First-principles data

K2LaBiS4 (P2/m); LDA; formation energy -1.47 eV/atom
tetragonal Al$_{4}$Nb$_{2}$Y (I4/mmm); LDA; formation energy -0.44 eV/atom
cubic Li$_{7}$Ni (Fm-3m); SevenNet-l3i5 (machine-learned potential); formation energy 0.06 eV/atom
trigonal Ga$_{3}$InP$_{3}$Sb (P3m1); HSE (remark: doubtful: it includes the strain energy of another functional's geometry); formation energy -0.33 eV/atom